Crystal	Symmetry	Case	Functional	Conduction-band effective mass [m_0]
GaScN₂	P3m1, No. 156	(0001)-plane biaxial strain: -2%	DFT (PBEsol)	0.23
AlIn₂P₃	Imm2, No. 44	-	DFT (LDA)	0.11
zinc-blende SiGe	F-43m	-	GFN1-xTB (tight binding)	0.31
wurtzite BAs	P63mc	-	revPBE+D3(BJ)	0.31